Task: estimate the r2SCAN on r2SCAN+rVV10 geometries result for a surface Ga atom (bonded to 5 O, and to O of the adsorbate; 1.6 Å below the adsorbate-free surface's top heavy atom) beside intact adsorbed acetic acid on β-Ga2O3 (010) surface without adsorbates (0.73 nm⁻² coverage) (remark: the surface is metastable, as it has a lower form; at best metastable, as a reacted form is lower; a bond of the surface opens).
Answer: Bader effective charge of gallium in the ground state 1.98 e and Bader charge on Ga in the core-hole state, including the charge of the hole 2.37 e

Q: What does r2SCAN give for the P_N–Li_i complex in gallium mononitride (GaN) (charge +1, atom: Ga with 3 N at 1.88 to 1.99 Å, 1 P at 2.22 Å and 1 Li at 2.34 Å, 2.2 Å from the defect)?
A: The ground-state partial charge on gallium from Bader analysis is 1.40 e and the defect-induced change in the Bader charge on gallium is -0.21 e.

Task: estimate the r2SCAN result for the Mg_Ga–V_As complex in gallium monoarsenide (GaAs) (in the q = 0 charge state).
Answer: QTAIM charge of a single Ga atom 2.5 Å away from the defect centre 0.12 e, Ga Bader charge (mean of 2 atoms, 3.1 Å from defect centre) 0.52 e, As Bader charge (mean of 3 atoms, 3.2 Å from defect centre) -0.90 e, As Bader charge (mean of 2 atoms, 4.0 Å from defect centre) -0.66 e, As Bader charge (mean of 2 atoms, 4.1 Å from defect centre) -0.66 e and Ga Bader charge (mean of 2 atoms, 4.2 Å from defect centre) 0.66 e

Q: What does r2SCAN give for Cd on Ga's site next to a vacancy of Ga in zinc-blende GaP (space group F-43m) (charge -2, atom: Ga with 4 P at 2.36 to 2.63 Å, 3.5 Å from the defect)?
A: The ground-state partial charge on gallium from Bader analysis is 0.79 e and the defect-induced change in the Bader charge on gallium is -0.01 e.